w-AlN / AM05 / computed minimum direct band gap: 4.230 eV [observed: band gap = 6.2 eV (2H, direct)]
corundum V<sub>2</sub>O<sub>3</sub> (0001), slab thickness = 9.5 Å / PBEsol+U (remark: doubtful) / electron work function: 2.9 eV [observed: V2O3 (R-3c): work function = 4.9 eV (average for clean surface)]
Cr2SiTe6 [P-3m1] / rev-vdW-DF2 / ΔH<sub>f</sub>: -0.1 eV per atom
CuSn4 [Ccce], (010) surface, 6.0 Å film / DFT-PBE / electronic density of states near the Fermi level (within about 0.2 eV): 0.555 states/eV per atom
PdAu [R-3m], neutral Pd<sub>Au</sub> defect, Pd-rich case, periodic cell with 32 atoms / revTPSS (remark: doubtful: it includes the strain energy of another functional's geometry) / E<sub>f</sub>: 0.1 eV
BaSrHf2O6 [Cmmm], Fe substituting for Hf, 25% Fe / DFT-PBEsol / net spin magnetization integrated over the cell: 4 μ_B / maximum local spin moment: 3.272 μ_B
chalcopyrite MgSiP<sub>2</sub> [I-42d] / PET-OMat-S (machine-learned potential) / bulk elastic modulus: 70 GPa
Cd<sub>3</sub>Hg<sub>3</sub>Se<sub>5</sub>Te [P3m1], neutral Se<sub>i</sub> defect, calculated in a cell of 36 atoms / DFT-r2SCAN / computed HOMO-LUMO energy gap ΔE<sub>HL</sub>: 0.088 eV
NbPt<sub>2</sub> (001) [Immm], slab thickness = 8.5 Å / DFT-PBEsol / electronic density of states near the Fermi level (within about 0.2 eV): 1.097 states/eV per atom
GaAlAs2 [P3m1], neutral Al-on-As antisite (next to 3 Al and 1 Ga), under -0.8% of biaxial strain in the (0001) plane, 36-atom cell / DFT-PBEsol (remark: doubtful) / net spin magnetization integrated over the cell: 0.196 μ_B / maximum local spin moment: 0.018 μ_B
dhcp Al (10-11), slab thickness = 7.8 Å / DFT (LDA) / electronic density of states near the Fermi level (within about 0.2 eV): 0.435 states/eV per atom
rock-salt CeAs, neutral O<sub>i</sub> defect, As-rich case, periodic cell with 32 atoms / DFT-PBEsol / E<sub>f</sub>: -3.4 eV
Bi3AlGa2 [P3m1], neutral missing Al atom (v_{Al}), vs. pure elements, 24 atoms/cell / DFT-PBE / E<sub>f</sub>: 1.2 eV
SnGe2Sb2Te6 [Cm], Cu substituting for Ge (site 1 of 2), 1 in 6 / DFT (LDA) (remark: doubtful: it includes the strain energy of another functional's geometry) / substitutional energy: 0.8 eV
AuAg<sub>3</sub>, (0001)-cut slab, around 7 angstroms thick, outermost silver swapped out for platinum / DFT-PBEsol / electron work function: 5.9 eV
1T-SnSe<sub>2</sub> [P-3m1], two-dimensional crystal, 1L / PBE+D3(BJ) / cleavage energy: 0.4 J m⁻²
Rb<sub>4</sub>HCl<sub>3</sub> (110) [P4/mmm], slab thickness = 6.5 Å / PET-MAD-S 1.6 (machine-learned potential) / γ<sub>surf</sub>: 0.1 J m⁻²
MgNiO2 [R-3m], (11-20) surface, 4.5 Å film / DFT-PBE / ionization potential (IP): 3.6 eV
InAlN<sub>2</sub> [Pmn2<sub>1</sub>], neutral In<sub>i</sub> defect, calculated in a cell of 32 atoms / RPBE / computed widest DOS gap near the Fermi level E<sub>F</sub>: 0.878 eV / computed HOMO-LUMO energy gap ΔE<sub>HL</sub>: 0.000 eV [observed: Al0.5In0.5N (alloy, wurtzite, P63mc): optical gap = 2.56 eV (film, sputtered on sapphire, degenerate n-type 10^20-10^21 cm-3, Burstein-Moss shifted)]
Zr<sub>3</sub>Al (0001) [P6<sub>3</sub>/mmc], slab thickness = 7.5 Å / rSCAN (remark: doubtful: it includes the strain energy of another functional's geometry) / γ<sub>surf</sub>: 1.8 J m⁻²
HfTi3N2 [Amm2], (010) surface, 6.9 Å film / rev-vdW-DF2 / electron work function: 3.7 eV
Ti<sub>2</sub>SiGe [P-6m2] / DFT-PBE (remark: doubtful) / electronic density of states near the Fermi level (within about 0.2 eV): 0.469 states/eV per atom
PtSeTe (10-10) [P-3m1], slab thickness = 10.2 Å / DFT-PBEsol / electron work function: 5.0 eV
InGa<sub>2</sub>B<sub>3</sub>N<sub>3</sub>P<sub>3</sub> [P31m] / DFT-PBE / computed E<sub>gap</sub>: 0.3 eV
Ba2AgAuBi2 [P-6m2], Pb substituting for Au, 1 in 4 / DFT (LDA) / lattice constant a: 4.896 Å / average distance from the dopant site to its 3 nearest neighbors: 3.011 Å / ΔV<sub>atom</sub>/V<sub>atom</sub>: 2.397 %
CdInAlO<sub>4</sub> (11-20) [R3m], slab thickness = 6.6 Å / DFT-PBE / ionization potential (IP): 6.0 eV
AlIn<sub>3</sub>P<sub>4</sub> [P-43m], neutral Al<sub>P</sub> defect, calculated in a cell of 32 atoms / DFT-PBE / mean outward NN displacement Δr around the defect: 0.093 Å / largest atomic shift in the host crystal: 0.207 Å
BaSrSn<sub>2</sub>O<sub>4</sub> [P2<sub>1</sub>] / DFT-PBE (remark: doubtful: it includes the strain energy of another functional's geometry) / formation energy referenced to the P21/c phases of BaSnO<sub>2</sub> and SrSnO<sub>2</sub>: 14.34 meV per atom
Ta<sub>2</sub>TiC<sub>3</sub> (10-10) [P-3m1], slab thickness = 10.9 Å / revPBE / electron work function: 4.0 eV
fluorite-type LuH<sub>2</sub> (110) [Fm-3m], slab thickness = 7.1 Å / DFT-PBE / γ<sub>surf</sub>: 1.2 J m⁻²
MgCdS<sub>2</sub> (11-20) [P3m1], slab thickness = 8.2 Å / DFT-HSE06 / computed E<sub>gap</sub>: 3.5 eV
GeSi<sub>2</sub>N<sub>4</sub> [I-42d] / PET-MAD-S 1.6 (machine-learned potential) / ΔH<sub>f</sub>: -0.9 eV per atom